r2SCAN predicts that an Ag atom occupying an Al lattice site in Heusler TiCu$_2$Al (on 1 of 8 sublattice sites) has a substitutional energy of 1.11 eV. PBEsol gives a Rh atom occupying an Ir lattice site in A15 V$_3$Ir (on 1 of 8 sublattice sites) a near-Fermi-level density of states (DOS, window half-width ≈ 0.4 eV) of 0.843 states/eV per atom. LDA predicts that a Ge atom occupying a N lattice site (site 2 of 2) in CaSiN$_2$ (Pna2$_1$, orthorhombic) (on 1 of 16 sublattice sites) has a total magnetic moment per cell of 1 Bohr magnetons and a maximum atom-resolved spin moment of 0.585 Bohr magnetons. PBEsol gives Al substituting for Li in ilmenite-type LiNbO3 (R-3) (1 in 8) a total magnetic moment per cell of 2 Bohr magnetons and a maximum atom-resolved spin moment of 0.142 Bohr magnetons. LDA gives a substitutional selenium impurity at the sulfur site in AgInGeS4 (I-4) (1 out of 20) (remark: doubtful: it includes the strain energy of another functional's geometry) a substitutional energy of 0.36 eV. PET-OMAD-S (machine-learned potential) gives an Al atom occupying a Ge lattice site (site 3 of 7) in Sn$_3$Ge$_7$Si$_2$ (Cm, monoclinic) (on 1 of 21 sublattice sites) a substitutional energy of 0.17 eV. r2SCAN predicts that a sheet of PtSe2 has a cell length a of 3.704 angstrom and a distance between the outermost atomic planes of 2.637 angstrom. r2SCAN gives Pb2Sn2SeTe3 (R-3m) (remark: doubtful) an electron band mass of 0.13 m₀. PBEsol+U gives K$_2$NaCuF$_6$ (Fm$\bar{3}$m, cubic) (remark: not the ground state) a maximum atom-resolved spin moment of 1.160 Bohr magnetons. HSEsol gives a neutral Ti interstitial in Ti4N (Pm-3m) (35-atom cell) a near-Fermi-level density of states (DOS, window half-width ≈ 0.4 eV) of 0.622 states/eV per atom. HSE12+SOC gives the (11$\bar{2}$0) ordered GeS$_{0.4}$Se$_{0.4}$Te$_{0.2}$ surface (R3m, rhombohedral) (film 5.9 angstroms in thickness) an ionization potential (IP) of 5.41 eV. r2SCAN predicts that a neutral Al vacancy (site 3 of 6) in GaAl6P6As (R3m) (42-atom cell) has an average displacement of first-nearest-neighbor atoms away from the defect site of 0.023 angstrom and a maximum host-atom displacement Δr$_{max}$ of 0.031 angstrom. HSE06 predicts that the (0 0 1) Ta$_3$W$_4$ surface (I4/mmm, tetragonal) (film 11.3 angstroms in thickness) has an E$_{vac}$ − E$_F$ of 4.19 eV. HSE06 gives ordered Cs$_{0.5}$Rb$_{0.5}$CdP (C2/m, monoclinic) a computed VBM–CBM gap of 0.93 eV. N12-SX predicts that the (010) surface of HfTi2SiO8 (Imm2) (9.7 Å film) has a computed VBM–CBM gap of 2.77 eV. SevenNet-0 (machine-learned potential) predicts that Rh3BSn (P4/mbm) has an atomic volume of 14.2 Å3/atom. PBEsol+D3 predicts that a neutral P vacancy (site 4 of 4) in ordered Ga$_{1.25}$Al$_{0.75}$NP (Pm, monoclinic) (32-site supercell, all Δμ = 0 relative to the elemental phases) (remark: doubtful: it includes the strain energy of another functional's geometry) has a formation enthalpy of 1.68 eV. HSE06 predicts that a neutral Ga vacancy (site 6 of 6) in Ga6AlSb7 (Cm) (42-atom cell, from the pure elements) (remark: doubtful: it includes the strain energy of another functional's geometry) has a formation enthalpy of 2.80 eV. r2SCAN+D3(BJ) gives black phosphorus (P) a computed gap between the highest occupied and lowest unoccupied levels of 0.000 eV. PBEsol predicts that FeRu$_3$CoNi$_2$ (Amm2, orthorhombic) (remark: doubtful) has a magnetization M of 0.22 μ_B/atom. LDA predicts that La$_2$AgCu$_4$Ge$_3$ (P$\bar{4}$m2, tetragonal) has a near-Fermi-level density of states (DOS, window half-width ≈ 0.4 eV) of 0.419 states/eV per atom. r2SCAN+SOC predicts that the (1 1 0) TiRuIrAl surface (F$\bar{4}$3m, cubic) (film 10.7 angstroms in thickness) has a surface energy per unit area of 2.82 J/m2. r2SCAN predicts that MgAg$_2$Cu (I$\bar{4}$m2, tetragonal) has a cell length a of 3.959 angstrom and a length of lattice vector c of 8.148 angstrom. HISS gives Ti$_3$Cu$_2$In$_3$ (P$\bar{6}$2m, hexagonal) a computed VBM–CBM gap of 0.00 eV. PBEsol+DMFT predicts that a vanadium atom occupying a Ga lattice site in rock-salt GaN (on 1 of 16 sublattice sites) has a maximum long-time d-shell magnetic moment in the paramagnetic phase of 1.963 Bohr magnetons and a largest instantaneous d-shell magnetic moment of 2.225 Bohr magnetons. mBEEF predicts that the (0 1 0) Cs$_2$AgCl$_7$ surface (I4/mmm, tetragonal) (film 15.1 angstroms in thickness) (remark: doubtful: it includes the strain energy of another functional's geometry) has a surface energy per unit area of 0.13 J/m2. rev-vdW-DF2 predicts that a 2D sheet of Hf$_3$S$_2$Se$_2$Te$_2$ (C2, monoclinic) (number of layers: 1) has an electron affinity χ of 5.11 eV. HSE06 predicts that the (1 0 0) LiAg$_3$Cl$_4$ surface (I$\bar{4}$2m, tetragonal) (film 5.8 angstroms in thickness) has an electron affinity χ of 4.04 eV. PBEsol predicts that a thin (101)-oriented layer of EuRu$_2$As$_2$ (approx. thickness 8 Å, Sb instead of the outermost As) has a magnetization M of 1.37 μ_B/atom. r2SCAN predicts that an In atom occupying a Ge lattice site in ScZn$_2$Ge (P4/mmm, tetragonal) (on 1 of 8 sublattice sites) has a cell length a of 3.972 angstrom, a length of lattice vector c of 4.199 angstrom, a mean distance between the dopant and its 12 nearest neighbours of 2.890 angstrom and an atomic volume change ΔΩ/Ω$_0$ of 1.500 %. r2SCAN+SOC predicts that a Se atom occupying a Te lattice site in La$_6$IrTe$_2$ (P31m, trigonal) (on 1 of 6 sublattice sites) (remark: doubtful: it includes the strain energy of another functional's geometry) has a substitutional energy of -0.34 eV. r2SCAN0 gives NaPS$_3$ (P2$_1$/m, monoclinic) a computed maximum gap around the Fermi energy of 4.150 eV and a computed gap between the highest occupied and lowest unoccupied levels of 4.150 eV.